Computed values

Compound, Symmetry, Theory, Electron band mass [mₑ]
Ca12Be17O29, F-43m, r2SCAN, 0.91
Mg₃Fe₄Mo₆O₂₄, "P1̄, #2", r2SCAN+U, 9.00
K₂Hf(BO₃)₂, "R3̄m, #166", r2SCAN, 0.92
Ca₂MnAs₂, "Ibam, #72", r2SCAN, 0.68